First-principles data

rev-vdW-DF2 on r²SCAN+rVV10 geometries run on non-crystalline Al2O3, reaction Al-O + HF → Al-F + H-O of one molecule with one Al-O bond, for cleavage of one 1.88 Å bond selected for a low transition-state energy, where the attacked Al has 5 O neighbors and the departing O has 3 Al neighbors, with angles of 94° and 131° to the bond at that O (remark: barely checked against measurements; a learned potential made the glass; other bonds change too; probably about 0.2 eV too low, to judge by coupled cluster on molecules; the search is unsure in glasses with a metal; includes the molecule's move from another atom, where it may react more easily; next to no barrier is left with zero-point energy) finished: barrier height from the molecule's lowest-energy configuration adjacent to the bond = 0.07 eV
harmonic transition-state theory on optB88-vdW//rev-vdW-DF2 run on Al(CH3)3F(a) → Al(CH3)2F(a) + CH3(a) at the Al-terminated Al3Ti(110) surface (remark: the same calculation in rev-vdW-DF2 missed its lab check on barriers) finished: log10(k_f/s⁻¹) at 200 °C = 9.7, log10(k_f/s⁻¹) at 300 °C = 10.2, log10(k_f/s⁻¹) at 400 °C = 10.5, lg(k_rev/s⁻¹) at 300 °C, site-normalised, unit coverages = 7.4